First-principles data

According to r²SCAN on HSE06 geometries, V_N-Sc_Al in wurtzite aluminum nitride (charge 0, spin 1/2, about Cs symmetry, nucleus: Sc with 4 N at 2.08 to 2.88 Å, part of the defect and with the most spin) (remark: not checked against measurements) has a scandium-45 quadrupole coupling constant (QCC) of 26.4 MHz.